Simulation summary

## Ti$_{3}$AlC(001)/m-HfO$_{2}$(001)/Ti$_{3}$AlC(001) stack, O atom (bonded to 2 Hf at 1.92 to 2.12 Å and 1 Mg at 1.95 Å; bonded to the added Mg; 3.4 Å into the monoclinic HfO2(001) from the electrode's outer plane) at Mg on Hf's site (2.9 Å into the monoclinic HfO2(001) from the electrode's outer plane) in a stack
LAK ΔSCF on r²SCAN geometries results
remark: atoms' shifts narrowly missed their lab check; one small model of the interface; the stack's own moments are left out
ΔBE (O 1s, same atom, with defect minus without): -0.40 eV